crystal & method & interface dipole [eV] \\
\hline
F4̄3m zinc telluride (111)B covered by P3̄m1 CaCd₂As₂(0001) & r2SCAN+rVV10 & -0.171 \\